Calculated properties

Q: What does LDA give for ZrBa2S2Se2 in #139 (remark: doubtful: it includes the strain energy of another functional's geometry)?
A: The ΔEf is -2.11 eV/atom.

Q: What does BEEF-vdW give for WNbTe4 in #10?
A: The density of states N(E) averaged over approximately EF ± 0.2 eV is 0.544 states/eV per atom.

Q: What does SCAN+rVV10 give for magnesium gallium oxide (MgGa2O4) in #160?
A: The ΔEf is -2.44 eV/atom.

Task: estimate the HSE06 result for GaNaSiO4 in #82.
Answer: theoretical VBM–CBM gap 5.97 eV

Q: What does rigid-ion Morse (force field) give for fluorite-type SnO2 in Fm-3m?
A: The relative total energy (Pnma phase taken as zero) is 57.48 meV/atom.

Task: estimate the PET-OMat-S (machine-learned potential) result for PdNbTiZr in #35.
Answer: cell volume per atom 18.1 Å³/atom

Task: estimate the PBEsol result for Cr4NbTaC4N2 in #44.
Answer: polycrystalline longitudinal elastic wave velocity vl 8.732 km/s, vt (polycrystal) 5.189 km/s and Debye temperature from elastic constants 821.9 K

Task: estimate the optPBE-vdW result for ScLa4 in #87.
Answer: ΔEf 0.04 eV/atom

Task: estimate the HSE06 result for Sn2NbSr3O9 in #164 (remark: doubtful: the run may have ended in a false, metastable or unconverged electronic or spin state).
Answer: density of states N(E) averaged over approximately EF ± 0.4 eV 0.233 states/eV per atom

Task: estimate the r2SCAN result for Mg3BeSe4 in #121.
Answer: ρ 3.477 g/cm^3, mean nearest-neighbour distance 2.383 Å, a 5.768 Å, length of lattice vector c 11.42 Å and average Se-site bond length (first coordination sphere) 2.271 Å

Task: estimate the PBEsol result for InSc2N3 in #164 (+0.5% uniaxial strain along [0001]).
Answer: strain energy per atom 0.274 meV/atom and uniaxial stress (+ tensile, − compressive) 1.719 GPa

Q: What does r2SCAN give for γ-titanium monoaluminide in #123 (-1% uniaxial strain along [001])?
A: The a is 2.823 Å, the length of lattice vector c is 4.013 Å, the ρ is 3.885 g/cm^3, the mean nearest-neighbour distance is 2.823 Å, the shortest center-to-vertex distance in the Al coordination polyhedron is 2.823 Å and the d_max from Al to its first coordination shell is 2.831 Å.
In the lab, TiAl (tetragonal P4/mmm) shows a = 2.826, c = 4.074 Å (phase in multiphase Dy-doped Ti-Al alloy, XRD Rietveld refinement). In the lab, unstrained TiAl (L1_0, P4/mmm) shows a density of 3.89 g/cm³.

Q: What does r²SCAN+D3(BJ) give for Cd4MgTe5 in #44 (remark: doubtful: it includes the strain energy of another functional's geometry)?
A: The ΔEf is -0.62 eV/atom.

Q: What does PET-OMat-S (machine-learned potential) give for SnFeMn2 in #216?
A: The polycrystalline longitudinal elastic wave velocity vl is 4.621 km/s, the vt (polycrystal) is 2.488 km/s and the Debye temperature from elastic constants is 347.0 K.

Q: What does r²SCAN+D3(BJ) give for GaBP2 in #160?
A: The cell volume per atom is 15.6 Å³/atom.

Task: estimate the HSE06 result for Lu3N2 in R-3m.
Answer: theoretical VBM–CBM gap 0.00 eV

Q: What does PBEsol give for SrMgS2O8 in R-3?
A: The lowest zone-center optical phonon frequency (negative if imaginary) is 93.38 cm-1, the average high-frequency dielectric constant is 2.796, the n_avg (long-wavelength limit, mean over directions) is 1.672 and the extraordinary minus ordinary refractive index is -0.028.

Task: estimate the AM05 result for GaAlN2 in #156 (4 + 4 superlattice).
Answer: cell volume per atom 10.9 Å³/atom

Q: What does HSEsol give for IrRu5V2 in #38?
A: The cell volume per atom is 13.0 Å³/atom.

Task: estimate the r²SCAN+SOC result for Sc2SiS in #166.
Answer: cell volume per atom 19.2 Å³/atom

Task: estimate the CAM-B3LYP result for beta-tricalcium dinitride.
Answer: theoretical lowest direct band-gap energy E_dir 4.729 eV
Measurements on Ca3N2 (α, anti-bixbyite, Ia-3) find a band gap of 1.55 eV.

Q: What does PET-MAD-S 1.6 (machine-learned potential) give for Sc4CS3 in #65?
A: The modulus of rigidity (Hill average) is 76.59 GPa, the aggregate Young's modulus Y (VRH) is 183.2 GPa, the polycrystalline Poisson's ratio ν (Hill average) is 0.196, the polycrystalline longitudinal elastic wave velocity vl is 7.488 km/s, the vt (polycrystal) is 4.606 km/s and the Debye temperature from elastic constants is 593.7 K.

Q: What does SevenNet-0 (machine-learned potential) give for Zn5S2SeTe2 in Cm (-1% biaxial strain in the (001) plane)?
A: The lowest zone-center optical phonon frequency (negative if imaginary) is 44.50 cm-1.

Q: What does AM05 give for GaAl6Sb3As4 in C2/m?
A: The theoretical VBM–CBM gap is 0.00 eV.